Calculated properties

At the LDA level, a neutral germanium-on-niobium antisite defect (Ge_{Nb}) in Ge2Nb (P3_212) (germanium-rich, 27 atoms/cell) shows a defect formation energy of 2.28 eV. At the GGA-PBEsol level, a neutral magnesium vacancy (V_{Mg}) in B2 LuMg (magnesium-rich, 32 atoms/cell) (remark: doubtful: it includes the strain energy of another functional's geometry) shows a defect formation energy of 1.76 eV. According to PBEsol+D3(BJ), a neutral copper-on-indium antisite defect (Cu_{In}) in CuIn2 (Fm-3m) (copper-rich, 24 atoms/cell) (remark: doubtful: it includes the strain energy of another functional's geometry) has a defect formation energy of 1.18 eV. At the GGA-PBEsol level, a neutral vanadium vacancy (Vac_{V}) in N3NbTaV (P3m1) (24-atom supercell, referenced to the pure elements) shows a defect formation energy of 4.53 eV. According to optB88-vdW, a neutral Sn vacancy in TiSn2Se6 (R-3) (36-atom cell, from the pure elements) (remark: doubtful: it includes the strain energy of another functional's geometry) has a defect formation energy of 2.44 eV. According to LDA, neutral carbon in an interstitial position (C_{i}) in MoN2W (P3m1) (36-atom supercell, referenced to the pure elements) has a defect formation energy of 1.07 eV. At the GGA-PBE level, a neutral native cobalt interstitial (Co_{i}) in CoNi3Si8 (Pm-3m) (24-atom supercell, referenced to the pure elements) (remark: doubtful) shows a defect formation energy of 0.08 eV. According to revPBE, a neutral N vacancy (next to 2 Al and 4 Sc) in Sc6InAlN8 (Pmmm) (32-atom cell, from the pure elements) (remark: doubtful: it includes the strain energy of another functional's geometry) has a defect formation energy of 3.42 eV.